First-principles data

- fluorite-type CoSi2 [Fm-3m]: r²SCAN+rVV10 density of states within about 0.4 eV of the Fermi level 0.299 states/eV per atom
- Sc4BiSb3Te4 [I4mm]: HISS density of states within about 0.4 eV of the Fermi level 0.344 states/eV per atom
- La$_{2}$MnZnN [No. 123]: PBEsol+SOC density of states within about 0.4 eV of the Fermi level 0.744 states/eV per atom, largest spin moment on one atom 2.846 μB, largest orbital moment on one atom, in size 0.002 μB
- In$_{7}$N$_{3}$As$_{3}$Sb [No. 44]: rev-vdW-DF2 density of states within about 0.4 eV of the Fermi level 0.167 states/eV per atom